Calculated properties

formula  space group  functional  result
La3RuPt2Sn3  P-62m  r²SCAN  magnitude of the Ru quadrupole coupling constant 13.6 MHz; maximum ruthenium nuclear quadrupole resonance (NQR) frequency 4.09 MHz; principal EFG component Vzz at the Pt site 45.0 ×10²¹ V/m²; ηQ(Pt) 0.00
VCoSi  Pnma, No. 62  r²SCAN  magnitude of the Co quadrupole coupling constant 16.3 MHz; maximum cobalt nuclear quadrupole resonance (NQR) frequency 3.22 MHz; principal EFG component Vzz at the Si site 1.15 ×10²¹ V/m²; ηQ(Si) 0.63
Sr6IrIn2  P21/c, No. 14  r²SCAN  magnitude of the In quadrupole coupling constant 87.7 MHz
Ba5IrAu2  C2/c, No. 15  r²SCAN  magnitude of the Au quadrupole coupling constant 134 MHz; maximum gold nuclear quadrupole resonance (NQR) frequency 71.9 MHz
Ba6PdPtAu  P-31c, No. 163  r²SCAN  magnitude of the Au quadrupole coupling constant 17.1 MHz; maximum gold nuclear quadrupole resonance (NQR) frequency 8.55 MHz
Mo2IrB2  Immm, No. 71  r²SCAN  magnitude of the Ir quadrupole coupling constant 93.5 MHz; maximum iridium nuclear quadrupole resonance (NQR) frequency 47.8 MHz; ηQ(B) 0.39
CsHg2VCl8  P-1, No. 2  r²SCAN+rVV10  magnitude of the Hg quadrupole coupling constant 275 MHz; maximum mercury nuclear quadrupole resonance (NQR) frequency 141 MHz
Ba2Pd6AuGe  C2/m, No. 12  r²SCAN  magnitude of the Au quadrupole coupling constant 495 MHz; maximum gold nuclear quadrupole resonance (NQR) frequency 250 MHz
La4NiIr2  C2/m, No. 12  r²SCAN  magnitude of the Ir quadrupole coupling constant 521 MHz; maximum iridium nuclear quadrupole resonance (NQR) frequency 261 MHz
La2NiAu  P21/m, No. 11  r²SCAN  magnitude of the Au quadrupole coupling constant 322 MHz; maximum gold nuclear quadrupole resonance (NQR) frequency 167 MHz
LaHgO2Cl  P21/m, No. 11  r²SCAN  magnitude of the Hg quadrupole coupling constant 610 MHz; maximum mercury nuclear quadrupole resonance (NQR) frequency 306 MHz
Ba3NiAu  C2/m, No. 12  r²SCAN+rVV10  magnitude of the Au quadrupole coupling constant 107 MHz; maximum gold nuclear quadrupole resonance (NQR) frequency 53.8 MHz